Crystal; Space group; System; Theory; Remark; Result
Fe3Ge; Pm-3m; (110) surface, ending in half a plane of Fe over FeGe; r²SCAN; -; directionally averaged tensile surface stress 2.1 N/m
Ba5Sb2OSe; P4/mmm; (001) surface, ending in Ba over Sb, from the bulk band edges; HSE; -; E_vac − E_VBM 3.23 eV
Pb₃O₄ (lead(II,IV) oxide); No. 55; (110) surface, O-terminated, with 2 Pb beneath, from the bulk band edges; r²SCAN; -; E_vac − E_VBM 5.27 eV
AgNiSbS3; P212121; Sb vacancy; HSE; -; "(1−/1+) CTL above the VBM 0.43 eV; (1−/1+) CTL below the CBM 1.29 eV"
beta-silicon nitride; No. 176; oxygen substitutional on nitrogen complexed with an oxygen substitutional on nitrogen; r²SCAN; the host may rearrange around O_N–O_N(-2); (2−/0) CTL above the VBM 3.61 eV
β-gallium(III) oxide; No. 12; lithium substitutional on gallium complexed with a lithium substitutional on gallium; r²SCAN; -; "(1−/0) CTL above the VBM 0.90 eV; (3−/1−) CTL above the VBM 1.31 eV"
LaGaOSe₂(100) slab; No. 29; terminated by a half layer of O, with Ga beneath, from the bulk band edges; r²SCAN; -; E_vac − E_VBM 5.87 eV
Na₂Se₃ (sodium triselenide); No. 62; -; r2SCAN with HSE06 band edges; -; p-type limit of E_F − E_V -0.52 eV